DFT results

We ran r2SCAN on tantalum pentoxide in Pmmn and found that its bulk modulus is 215 GPa.
When the (411) vanadium surface in Im-3m is calculated with r2SCAN, the surface energy is 2.84 J/m2. Experimentally, V (bcc, Im-3m) has a mean surface energy of 2.5 J/m².
When Ga4Se3Te in P3m1 is calculated with vdW-DF-cx, the volume is 25.9 Å³/atom.
When Ba2AgTaO5 in Cmcm is calculated with r2SCAN, the volume is 16.2 Å³/atom.
We ran r2SCAN+rVV10 on cadmium hydroxyfluoride in R3m and found that its bulk modulus is 68 GPa.
We ran r2SCAN+rVV10 on the (101) Al7In3Sb10 surface in C222 and found that its surface energy is 0.69 J/m2.
We ran r2SCAN on B2C2Gd in P4/mbm and found that its volume is 10.5 Å³/atom.
When RbNa2CaPd6B2 in P6/mmm is calculated with r2SCAN, the net magnetic moment is 0.00 μB/atom.
When the (001) alumina surface in C2/c is calculated with r2SCAN (remark: may be polar), the surface energy is 1.76 J/m2. When Al2O3 (phase not stated) is measured, the mean surface energy is 0.905 J/m² (polycrystal).
When AuO3V in Imma is calculated with r2SCAN, the formation energy is -1.68 eV/atom.
We ran r2SCAN, Reuss's bound at 300 K on Ca2Sb6Th3Y in C2/m and found that its Reuss bulk modulus at 300 K by r2SCAN is 57.4 GPa.
We ran r2SCAN on Li2O7S2 in Pnma and found that its density is 2.40 g/cm³, its energy above competing phases is -44 meV/atom and its cohesive energy is 4.40 eV/atom.
When Fe9O10 in P-1 is calculated with r2SCAN+U+rVV10, the net magnetic moment is 0.00 μB/atom.
When rock salt hafnium nitride is calculated with r2SCAN+rVV10, the bulk modulus is 289 GPa. Measurements on it find a bulk modulus of 306 GPa (rock salt, from single-crystal elastic constants).
We ran r2SCAN on the (111) AsAuBa2 surface in Fm-3m and found that its surface energy is 0.50 J/m2.
When N6Nb3Zr2 in P63/mcm is calculated with r2SCAN, the shear modulus is 170 GPa and the Young's modulus is 420 GPa.
When the (0001) surface of CsPt3In4Ga2 in P3m1 is calculated with r2SCAN+rVV10, the surface energy is 0.43 J/m2.
We ran r2SCAN on CGeLa3 in Pnma and found that its net magnetic moment is 0.00 μB/atom.
When WTe2 in R3m is calculated with r2SCAN+rVV10, the volume is 25.9 Å³/atom.
When KMg3SbTe2 in P63mc is calculated with r2SCAN, the density is 3.50 g/cm³ and the cohesive energy is 2.79 eV/atom.
We ran PBEsol on Al7Cu24Sn in Fm-3m and found that its volume is 12.2 Å³/atom.
We ran r2SCAN on the (101) AgIn2Th5 surface in I4/mcm and found that its work function is 3.40 eV.
We ran r2SCAN+rVV10 on the (111) surface of RhPtAs in Fm-3m and found that its work function is 4.76 eV.
We ran r2SCAN+rVV10 on Cs2Ru8Ir4Al7Ge3Si2 in P4mm and found that its net magnetic moment is 0.00 μB/atom.
We ran r2SCAN on Au3C2Ti3 in P63/mmc and found that its net magnetic moment is 0.00 μB/atom.
We ran HSE06 on Ba3DyO9Ru2 in P63/mmc (remark: 4f levels left out) and found that its calculated band gap is 1.60 eV.
We ran r2SCAN+U on ClKMoO5P in P4/nmm and found that its density is 3.05 g/cm³ and its energy above competing phases is -5 meV/atom.
We ran PBEsol on Ca15PbHfO3(SeO3)15 in P1 and found that its calculated band gap is 3.24 eV.
When ZnGa2P4H4 in I-4 is calculated with HSEsol, the volume is 16.0 Å³/atom.
When Cs2SnTe4 in P-1 is calculated with r2SCAN+rVV10, the volume is 44.4 Å³/atom.
We ran RPBE on the (0001) Ge2Ir2LiSn2 surface in R-3m and found that its adsorption energy of H by RPBE is 0.07 eV, its adsorption energy of COOH by RPBE is 0.13 eV and its adsorption energy of H less that of COOH by RPBE is -0.06 eV.
When Lu2O2Te in Pnma is calculated with r2SCAN, the bulk modulus is 94 GPa.